ScCdInC2 (P-4m2) by DFT-PBEsol -> theoretical band gap 0.34 eV
trigonal Al<sub>3</sub>Ga<sub>3</sub>P<sub>2</sub>As<sub>4</sub> (P3m1), Sn on the Al site (next to 1 As and 3 P), substituted fraction x = 1/9 by DFT-PBEsol -> lattice parameter a 3.987 angstrom, length of lattice vector c 19.50 angstrom, average of the 4 shortest interatomic distances from the doping site 2.597 angstrom, relative change in volume per atom 2.009 %
tetragonal Hf<sub>2</sub>Si (I4/mcm), (101) slab, 14.0-Å-thick slab by DFT-PBEsol -> workfunction 3.54 eV
tetragonal PdPtSi (I-4m2), neutral Si-on-Pt antisite, biaxially strained by +3% in the (001) plane, supercell of 24 atoms, pure-element chemical potentials by DFT-PBE (remark: doubtful: it includes the strain energy of another functional's geometry) -> E<sub>f</sub> 2.15 eV
Sn<sub>3</sub>SSe<sub>5</sub>, Bi on the Se site (site 4 of 5) in a sheet, substituted fraction x = 1/15 by DFT-PBEsol (remark: doubtful: the moment doesn't fit the electron count, so bands are partly filled on this k-mesh) -> theoretical highest occupied to lowest unoccupied eigenvalue gap 0.000 eV
rhombohedral ordered Mg<sub>0.2</sub>Cd<sub>0.2</sub>Zn<sub>0.6</sub>O (R3m), P on the O site (next to 1 Cd and 3 Zn), 20% P-doped by DFT-PBE -> theoretical highest occupied to lowest unoccupied eigenvalue gap 0.000 eV
tetragonal ordered Hf<sub>0.25</sub>Zr<sub>0.5</sub>Ti<sub>0.25</sub>O<sub>2</sub> (I-4), Sb on the Ti site, substituted fraction x = 1/4 by DFT (r2SCAN) -> total magnetization of the cell 0.999 μB, largest local magnetic moment (spin contribution) 0.253 μB
orthorhombic ordered Al<sub>0.5</sub>Ga<sub>0.5</sub>Sb (Pmn2<sub>1</sub>) by MACE-MPA-0 (machine-learned potential) -> transverse sound velocity v<sub>t</sub> of the polycrystalline aggregate 2.327 km/s, Debye temperature from elastic constants 249.1 K
Mg3P2 (P-3m1), neutral P interstitial, 30-atom cell by DFT (LDA) (remark: doubtful) -> total magnetization of the cell 0.376 μB, largest local magnetic moment (spin contribution) 0.103 μB
Nb2WMo2 (R-3m), (0001) surface, 4.6 Å film by DFT-PBEsol -> E<sub>surf</sub> 3.40 J m⁻²
cubic Ni<sub>3</sub>CoSi<sub>8</sub> (Pm-3m), neutral Ni vacancy, supercell size: 24 atoms by SCAN -> density of states within about 0.4 eV of the Fermi energy 0.241 states/eV per atom
cubic Fe (Fm-3m), (001) slab, 3.4-Å-thick slab by DFT (r2SCAN) (remark: doubtful) -> density of states within about 0.2 eV of the Fermi energy 2.253 states/eV per atom
GeSi2O6 (C2), In substituting for Ge, 1 in 4 by DFT-PBEsol -> lattice parameter a 8.916 angstrom, lattice parameter b 4.919 angstrom, length of lattice vector c 5.562 angstrom, average of the 4 shortest interatomic distances from the doping site 2.011 angstrom, relative change in volume per atom 3.561 %
hexagonal Co<sub>3</sub>Ir (P-6m2) by revPBE -> V/N 12.4 Å³ per atom
hexagonal WHfN<sub>2</sub> (P-6m2), (11-20) slab, 5.5-Å-thick slab by PET-OMAD-S (machine-learned potential) -> E<sub>surf</sub> 1.05 J m⁻²
Li2FCl (P3m1), (11-20) surface, 7.1 Å film by DFT-PBE -> mean NN distance 1.941 angstrom, distance between the top and bottom atomic planes of the slab 6.114 angstrom, min. internuclear distance 1.774 angstrom
ordered GeBiIn<sub>0.5</sub>Ga<sub>0.5</sub>Se<sub>4</sub>, nanosheet by optB88-vdW (remark: doubtful) -> IP 5.64 eV
rock salt MnO, (110) slab, 9.4-Å-thick slab by DFT (LDA) (remark: not the ground state) -> density of states within about 0.2 eV of the Fermi energy 0.656 states/eV per atom, spin polarization around the Fermi energy 14.84 %, largest local magnetic moment (spin contribution) 3.784 μB
Zr6CN5 (Cmmm), (010) surface, 13.7 Å film by DFT-PBE -> workfunction 2.04 eV
GaS (R-3m), sheet, 1 layer by PBEsol+D3 -> EA 3.67 eV
hexagonal CsMgCl3 (P63/mmc), (11-20) surface, 11.2 Å film by DFT-PBEsol (remark: doubtful: it includes the strain energy of another functional's geometry) -> E<sub>surf</sub> 0.20 J m⁻²
rhombohedral Al4C3 (R-3m), neutral Al-on-C antisite (6-fold site), under -1.5% of biaxial strain in the (0001) plane, 28-atom cell, C-rich by SevenNet-l3i5 (machine-learned potential) -> E<sub>f</sub> 4.98 eV
rock-salt YN (Fm-3m), Zr substituting for Y, 6.25% Zr by DFT (r2SCAN) -> lattice parameter a 4.871 angstrom, average of the 6 shortest interatomic distances from the doping site 2.330 angstrom, relative change in volume per atom -1.559 %
trigonal AlGaNP (P3m1), (11-20) slab, 3.5-Å-thick slab by hybrid DFT (HSE06) -> theoretical lowest direct band-gap energy E<sub>dir</sub> 3.545 eV
Mg2Zn3Te5 (Cm), In substituting for Zn (site 3 of 3), 1 in 9 by MACE-MPA-0 (machine-learned potential) -> substitutional energy 0.63 eV
monoclinic Zr<sub>5</sub>C<sub>2</sub>N<sub>3</sub> (C2/m) by PET-MAD-S 1.6 (machine-learned potential) -> frequency of the lowest Γ-point optical mode (negative values denote imaginary frequencies) 168.3 cm-1
rutile IrO<sub>2</sub>, Al on the Ir site, substituted fraction x = 1/8 by PW91 -> density of states within about 0.4 eV of the Fermi energy 0.443 states/eV per atom
orthorhombic TiSi (Cmmm) by r²SCAN+rVV10 -> density of states within about 0.2 eV of the Fermi energy 0.542 states/eV per atom, average v<sub>F</sub> 4.804 10⁵ m/s
rhombohedral ordered Cd<sub>0.5</sub>Zn<sub>0.5</sub>SnO<sub>3</sub> (R3) by HSE06@PBE -> theoretical largest spacing between adjacent energy levels near the Fermi level 2.951 eV, theoretical highest occupied to lowest unoccupied eigenvalue gap 2.951 eV
rhombohedral ordered Ga<sub>0.5</sub>Al<sub>0.5</sub>P (R3m), Ge on the Al site, substituted fraction x = 1/7 by DFT-PBEsol -> substitutional energy 1.04 eV
tetragonal Tl<sub>3</sub>GeF<sub>7</sub> (P4/mbm) by PET-MAD-S 1.6 (machine-learned potential) -> V/N 17.1 Å³ per atom
Cu2STe (P4mm) by PBEsol+D3(BJ) -> density of states within about 0.4 eV of the Fermi energy 0.501 states/eV per atom